Computed values

Q: What does a collision-limit estimate on r2SCAN-D4//PBE0-D3(BJ) give for the gas-phase reaction Co(CO)3 → Co(CO)2 + CO (remark: not checked against measurements)?
A: The log10(k∞,max/s⁻¹) at 200 °C is -1.2, the log10(k∞,max/s⁻¹) at 300 °C is 2.0 and the log10(k∞,max/s⁻¹) at 400 °C is 4.3.

Q: What does r2SCAN+rVV10 give for an m-HfO2 (001) slab in vacuum (P21/c, 6 cation layers) (with 2 × (O replaced by NH) on each face per 26 Å² cell) (remark: the same calculation in HSE06 missed its lab check; sensitive to the arrangement of H; the k-mesh can miss a band edge)?
A: The ionization energy from the bulk VBM averaged over both surfaces is 5.83 eV.

Task: estimate the rev-vdW-DF2 result for I adatom on the Si-terminated (10-12) surface of TaSi2 (remark: the surface itself rearranges).
Answer: vibrational zero-point energy change accompanying adsorption 0.02 eV, sum of net atomic Bader charges over the adsorbate -0.39 e, work function change upon adsorption at one adsorbate per 1.53 nm² -0.18 eV and largest harmonic frequency of the adsorbed species 114 1/cm

Task: estimate the rev-vdW-DF2//r2SCAN+rVV10 result for the reaction HfCp(OMe)3 → Hf(C5H5)(OMe)2* + OMe* (HfCp(OMe)3 = (cyclopentadienyl)trimethoxohafnium) at a full inhibitor layer of acetic acid (bound by AcOH → C2H3O2* + ½ H2; 7.6 per nm²) on clean Ru(0001) (1.57 nm² cell) (remark: not checked against measurements; from a constrained structure, not a true saddle; the inhibitors move aside, over an unknown barrier).
Answer: apparent activation energy relative to the separated reactants 4.06 eV, ETS − EIS, with the adsorbed state as initial state (IS) 4.51 eV and ΔE‡ shift of the TS level by the inhibitor (inhibited − uninhibited, best site on each) 5.92 eV

Task: estimate the PBEsol result for ZrO2 with the monoclinic P21/c structure and 12.5% cationic substitution by Ti (stress-free, one quasi-random Zr28Ti4O64 cell).
Answer: mean strain-clamped static permittivity, electronic plus ionic 22.9, lowest principal static dielectric constant at constant strain 17.8, intermediate principal static dielectric constant at constant strain 24.2 and largest principal low-frequency dielectric constant, clamped (fixed strain) 26.6

Task: estimate the r2SCAN+rVV10//rev-vdW-DF2 result for the reaction MoNF* → MoF* + N* on Mo/N-terminated β-Mo2N(001) (remark: the same calculation in rev-vdW-DF2 missed its lab check; the surface itself rearranges).
Answer: activation energy (Ea) relative to the adsorbed reactant state 1.08 eV

Q: What does r2SCAN with semicore states give for an In atom (bonded to 6 O at 2.16 to 2.40 Å) in amorphous In-Ga-Zn-O (In:Ga:Zn = 5:1:3) (defect-free, quenched sample 1) (remark: such values missed their lab check, which had only other elements; a learned potential made the glass)?
A: The ¹¹⁵In quadrupolar coupling constant C_Q is 177 MHz.

Q: What does ωB97M-V//r2SCAN+rVV10 give for the etch step (*Si)2(*SiH)SiF + HF(g) + HF(g) → (*Si)2SiF2 + *SiH2 + HF(g) (HF breaking the Si-Si dimer bond, with a second HF as the proton's relay) on Si(100)-(2×1) surface with every surface dimer terminated by one H per atom (1.18 nm² cell) (remark: r2SCAN+rVV10 missed its lab check on barriers; other bonds change too)?
A: The Ea,rev (from the adsorbed products) is 0.90 eV.

Q: What does harmonic transition-state theory on RPBE//rev-vdW-DF2 give for the reaction Al(acac)* → Al* + acac* on Al/Co-terminated CoAl(110) (acac: acetylacetonate)?
A: The base-10 logarithm of the forward reaction rate constant in s⁻¹ at 200 °C is -14.3, the base-10 logarithm of the forward reaction rate constant in s⁻¹ at 300 °C is -9.7, the base-10 logarithm of the forward reaction rate constant in s⁻¹ at 400 °C is -6.4 and the log10(k_rev/s⁻¹) at 300 °C, per site at unit coverages is 10.0.

Task: estimate the LDA result for perovskite SrTiO3 with 1 Sr replaced by Ba in a supercell of 4 formula units ((001) film at -1% biaxial strain, space group Cmm2, pseudocubic axes a ≤ b) (remark: the same calculation in r2SCAN+rVV10 missed its lab check; for one orientation of the dopants; the cell is polar, so this may be a frozen ferroelectric's response; r2SCAN+rVV10 missed a lab check of how strain shifts anatase's soft mode; omits the quantum motion that keeps real SrTiO3 non-polar).
Answer: frequency of the a-polarised soft phonon 107 1/cm, frequency of the b-polarised soft phonon 45 1/cm, frequency of the c-polarised soft phonon 59 1/cm, proportion of the ionic dielectric response along a arising from the soft phonon 0.63, soft-mode share of the b-axis lattice permittivity 0.28 and relative contribution of the soft mode to the lattice dielectric constant along c 0.24

Task: estimate the r2SCAN+rVV10 result for zinc blende ZnO doped with 25% Sr on the cation sites (stress-free, one quasi-random Zn36Sr12O48 cell) (remark: not checked against measurements).
Answer: lattice parameter a 4.742 Å

Task: estimate the r²SCAN result for W migration by the vacancy mechanism in Ta2C in P-3m1 (on Ta's site, paired with a vacancy of Ta).
Answer: μ(W) at the transition state 0.0 μB, transition-state relaxation volume -4.0 Å³, d_min(W-Ta) at the TS 2.71 Å and d_min(W-C) at the TS 2.89 Å

Task: estimate the r²SCAN result for Ru solute at the Σ3 (112)[1-10] STGB in fcc Cu (substituting for Cu 2.0 Å from the boundary plane, one solute atom per 0.63 nm²) (remark: this method missed its lab check).
Answer: segregation energy relative to a substitutional site in bulk Cu (negative = favorable segregation) 0.07 eV

Q: What does harmonic transition-state theory on r2SCAN+rVV10//rev-vdW-DF2 give for the reaction Ti(CH3NCH2)(N(CH3)2)3* → Ti(N(CH3)2)3* + CH3NCH2* on Si-terminated C49-TiSi2(021) (axes a < c < b) (remark: the same calculation in rev-vdW-DF2 missed its lab check on barriers; the saddle has no imaginary mode on a rigid slab; the barrier may be too low, as DFT didn't follow the whole path)?
A: The base-10 logarithm of the forward reaction rate constant in s⁻¹ at 200 °C is -1.7, the base-10 logarithm of the forward reaction rate constant in s⁻¹ at 300 °C is 0.8, the base-10 logarithm of the forward reaction rate constant in s⁻¹ at 400 °C is 2.6 and the log10(k_rev/s⁻¹) at 300 °C, per site at unit coverages is -0.9.

Task: estimate the CCSD(T)//ωB97X-D3(BJ) result for the gas-phase oxidative-addition pathway from RhCl(PF3) + N2H4 to Rh(NH2)2Cl(PF3) (remark: the same calculation in ωB97M-V missed its lab check on activation energies; its basis overbinds saddles with such heavy atoms, so the barrier is probably too low).
Answer: H(TS) − H(separated reactants) at 298 K on the triplet (S = 1) surface 37.9 kJ/mol

Q: What does r2SCAN + T-matrix and Boltzmann transport give for Si on Ga's site in alpha-Ga2O3 in R-3c (charge +1, no free-carrier scattering, 1e20 defects/cm³, 300 K, relaxation-time approximation) (remark: this method missed its lab check on dopants that give free carriers; the defect's scattering is probably a little low)?
A: The ν at 50% cumulative κL is 2.5 THz and the cutoff phonon mean free path for 50% accumulation of κ_lat is 68 nm.

Task: estimate the transition-state theory on HSE06-D3(BJ)//r2SCAN+rVV10 result for the reaction C2H3O2* + H2O → AcOH + OH* at a full inhibitor layer of acetic acid (bound by AcOH + OH* → C2H3O2* + H2O; 3.4 per nm²) on OH-terminated a-WO3 (4.1 OH/nm²) as a model for tungsten native oxide (1.46 nm² cell, gas at 10 Pa) (remark: r2SCAN+rVV10 missed its lab check on layers' densities and losses; a higher saddle may lie on the way; one patch of a glass that a learned potential made).
Answer: log10 of the reaction probability per surface collision at 250 °C -13.9

Task: estimate the PBEsol result for Pca2₁ HfO2 with 12.5% Fe on cation sites, compensated by vacancies on 3.12% of O sites (stress-free, one quasi-random Hf28Fe4O62 cell, single domain, axis 1 the long one and 3 along the polarization as counted from fluorite) (remark: not checked against measurements; the gap is narrow, which makes responses unsure).
Answer: stiffness tensor element c44 72 GPa, stiffness tensor element c55 56 GPa and stiffness tensor element c66 88 GPa

Q: What does a collision-limit estimate on ωB97M-V//PBE0-D3(BJ) give for the gas-phase reaction Hf(NMe2)3(OtBu) → Hf(NMe2)3 + OtBu (remark: not checked against measurements)?
A: The log10(k∞,max/s⁻¹) at 200 °C is -38.4, the log10(k∞,max/s⁻¹) at 300 °C is -28.3 and the log10(k∞,max/s⁻¹) at 400 °C is -21.2.

Task: estimate the r2SCAN+rVV10 result for a polar o-phase (Pca21) ZrO2 (100) film with 6 layers of metal ions and vacuum on both sides (polar axis c, with 1 HF taken up on each face per 26 Å² cell) (remark: not checked against measurements).
Answer: avg. bond length (cation layer no. 1 from the surface, top/bottom avg.) 2.111 Å, avg. bond length (cation layer no. 2 from the surface, top/bottom avg.) 2.141 Å and avg. bond length (cation layer no. 3 from the surface, top/bottom avg.) 2.145 Å

Q: What does r²SCAN give for SiC in P63mc (4H polytype, in shear on (11-20) along [0001], other stresses relaxed) (remark: past the first instability in r2SCAN; on a coarse k-mesh that may miss the band edges)?
A: The bandgap at the r2SCAN peak stress is 0.00 eV.

Q: What does r2SCAN on HSE06 geometries give for the H_i–C_O complex in low quartz (silicon(IV) oxide) (charge 0, spin 1/2, about C1 symmetry, nucleus: Si with 3 O at 1.61 to 1.62 Å and 1 C at 1.80 Å, 1.8 Å from the atom with the most spin, mean of 2 alike) (remark: the isotropic part lacks core polarization)?
A: The ²⁹Si a_iso is 52.0 MHz and the silicon-29 dipolar hyperfine coupling constant (A∥ − A_iso)/2 is -1.86 MHz.

Q: What does r2SCAN-D4//ωB97X-D3(BJ) give for the gas-phase dissociation RuF3Cl → RuF3 + Cl (remark: not checked against measurements; a ground state's spin is unsure)?
A: The dissociation energy at 0 K is 2.92 eV.

Q: What does HSE06 on r2SCAN geometries give for a Ga atom (bonded to 4 O; 3.16 Å from the defect) at an O vacancy (charge +2; the missing O was bonded to 2 Ga and 1 Zn; nearest metals Ga at 2.3 Å, Zn at 2.7 Å, Ga at 3.2 Å, Ga at 3.4 Å and Zn at 3.5 Å) in amorphous In-Ga-Zn-O (In:Ga:Zn = 1:3:2) (remark: such values missed their lab check; a learned potential made the glass)?
A: The nuclear quadrupole coupling constant C_Q of ⁷¹Ga is 32.7 MHz.